When cubic Ir3BiPb2O11 [No. 201] is calculated with r²SCAN, the crystallographic density Dx is 10.56 g cm⁻³, the signed distance to the hull of all other phases (positive above) is 46 meV per atom, the cohesive energy is 4.60 eV atom⁻¹ and the DOS at EF is 0.26 per eV per atom.

When rhombohedral Sn4Sb3 [No. 166] is calculated with r2SCAN+rVV10, the crystallographic density Dx is 6.87 g cm⁻³, the signed distance to the hull of all other phases (positive above) is 6 meV per atom, the cohesive energy is 3.19 eV atom⁻¹ and the DOS at EF is 0.31 per eV per atom.

We ran r²SCAN on tetragonal AlZn4AsS4 [No. 82] and found that its crystallographic density Dx is 4.02 g cm⁻³, its signed distance to the hull of all other phases (positive above) is 29 meV per atom and its cohesive energy is 3.30 eV atom⁻¹.

We ran r²SCAN on Re2RuN [P-6m2] and found that its crystallographic density Dx is 16.94 g cm⁻³, its signed distance to the hull of all other phases (positive above) is 70 meV per atom, its cohesive energy is 6.56 eV atom⁻¹ and its DOS at EF is 0.45 per eV per atom.

We ran r2SCAN+U on orthorhombic WAl2O6 [No. 60] and found that its crystallographic density Dx is 6.49 g cm⁻³.

When monoclinic Sc8Cs3S12 [No. 10] is calculated with r2SCAN+rVV10, the crystallographic density Dx is 3.52 g cm⁻³, the signed distance to the hull of all other phases (positive above) is 29 meV per atom, the cohesive energy is 5.27 eV atom⁻¹ and the DOS at EF is 0.28 per eV per atom.

When tetragonal Ir4Ba3B4 [No. 139] is calculated with r2SCAN+rVV10, the crystallographic density Dx is 8.56 g cm⁻³ and the cohesive energy is 6.18 eV atom⁻¹.

When trigonal Al7Ge13Si4Te8 [No. 156] is calculated with optB86b-vdW, the crystallographic density Dx is 4.42 g cm⁻³, the signed distance to the hull of all other phases (positive above) is 50 meV per atom and the DOS at EF is 0.11 per eV per atom.

When monoclinic Al11Rb3O18 [No. 8] is calculated with r2SCAN+rVV10, the crystallographic density Dx is 3.70 g cm⁻³, the signed distance to the hull of all other phases (positive above) is 54 meV per atom and the cohesive energy is 6.08 eV atom⁻¹.

When SbS2 [C2/m] is calculated with r2SCAN+rVV10, the crystallographic density Dx is 4.30 g cm⁻³, the signed distance to the hull of all other phases (positive above) is 7 meV per atom and the cohesive energy is 3.24 eV atom⁻¹.

When Cu2V2O7 [C2] is calculated with r2SCAN+U+rVV10, the crystallographic density Dx is 4.03 g cm⁻³ and the signed distance to the hull of all other phases (positive above) is 41 meV per atom. As measured, Cu2V2O7 (β (ziesite), C2/c) has a density of 3.86 g/cm³ (measured specific gravity, synthetic).

When tetragonal AgNaKSbS4 [No. 82] is calculated with r2SCAN+rVV10, the crystallographic density Dx is 3.40 g cm⁻³, the signed distance to the hull of all other phases (positive above) is 10 meV per atom and the cohesive energy is 3.28 eV atom⁻¹.